DFT results

* amorphous In-Ga-O with In:Ga = 3:1, In atom (bonded to 5 O and 1 H; to 6 O without the defect; 2.06 Å from the defect) at interstitial H (charge -1; as H on metal; nearest metals In at 1.8 Å, In at 2.1 Å, In at 2.8 Å, In at 2.9 Å and In at 3.5 Å): DFT-r2SCAN (remark: such values missed their lab check, which had only other elements; a learned potential made the glass; usually not the lowest form at this charge) ¹¹⁵In C_Q 158 MHz, EFG tensor asymmetry 0.39
* non-crystalline HfF₄, reaction Hf(OCH3)3* + F* → Hf vacancy + HfF(OCH3)3(g) at a top Hf atom (originally bonded to 6 F), surface unit cell of 1.39 nm²: rev-vdW-DF2//r2SCAN+rVV10 (remark: not checked against measurements; one site of one small amorphous model) energy to desorb the etch product 3.14 eV